| formula | symmetry | theory | electronic dielectric constant | lowest optical phonon frequency ω_opt(Γ) [cm-1] | highest Γ-point phonon frequency including LO–TO splitting [cm-1] | average polar-mode frequency ⟨ω⟩ [cm-1] |
|---|---|---|---|---|---|---|
| CaSb2S4 | R-3m | r²SCAN | 9.23 | 32 | 326 | 66 |